Calculated properties

compound  case  functional  remark  ΔIIR gained per cell (equal-height single line) [km/mol]
(101) surface of α-cristobalite SiO₂ with 4.9 Q³ silanols/nm²  gain peak (mostly the O-H stretch of hydrogen-bonded OH bonded to Si) in the infrared difference spectrum (after less before, reacting groups only, field normal to the surface, 20 cm-1 line width) of the step O-HfCl3* + H2O → O-HfCl2(OH)* + HCl (earlier: HfCl4 binds at O-H and loses Cl as HCl), supercell cross-section 1.6 nm²  r2SCAN+rVV10  not checked against measurements; the product may have lower forms  270
Si(001)-(2×1) surface terminated with hydrogen except at the reaction site  gain peak (mostly the Ge-H stretch of GeH bonded to two Si) in the infrared difference spectrum (after less before, reacting groups only, field normal to the surface, 20 cm-1 line width) of the step Cl* + H* → HCl(g) (with both atoms from the first of two neighbouring top atoms that aren't dimerised (SiH-Cl and GeH-H); each site atom also has an outer H), supercell cross-section 2.4 nm²  r2SCAN+rVV10  not checked against measurements; this method's intensities are noisy on Si and Ge, and weak ones by twofold or more; the product may have lower forms  25